Simulation summary

Compound  System  Theory  Remark  Electronic energy change of the reaction, ΔE [eV]  Free energy of reaction, ΔG_r, at 200 °C and a partial pressure of 1 bar for each gas [eV]  Free energy of reaction, ΔG_r, at 300 °C and a partial pressure of 1 bar for each gas [eV]  Free energy of reaction, ΔG_r, at 400 °C and a partial pressure of 1 bar for each gas [eV]
reaction Ni(iPr-dad)2(g) + 24 H2O(g) → Ni(s) + 12 CO2(g) + 4 HCN(g) + 38 H2(g)  iPr-dad: 1,4-diisopropyl-1,4-diazabutadiene  optB88-vdW//rev-vdW-DF2  this method missed its lab check, putting depositions too far uphill  19.44  -4.40  -7.84  -11.39
reaction TiCpCl3(g) + 7 SiH2I2(g) → TiSi2(s) + 7/2 SiI4(g) + 3/2 SiCl2(g) + 5/2 C2H2(g) + 7 H2(g)  -  RPBE//rev-vdW-DF2  this method missed its lab check, putting depositions too far uphill  8.01  3.97  3.23  2.49
reaction IrCp(CO)2(g) + 9/5 N2H4(g) → Ir(s) + 18/5 HCN(g) + 2 CO(g) + 3/2 H2(g) + 7/5 CH4(g)  -  rev-vdW-DF2  this method missed its lab check, putting depositions too far uphill  3.31  -1.48  -2.31  -3.15
reaction Sc(N(CH3)2)3(g) + SiH3N(CH3)2(g) → ScSi(s) + 4 CH3NCH2(g) + 7/2 H2(g)  -  optB88-vdW//rev-vdW-DF2  this method missed its lab check, putting depositions too far uphill  4.25  0.10  -0.62  -1.34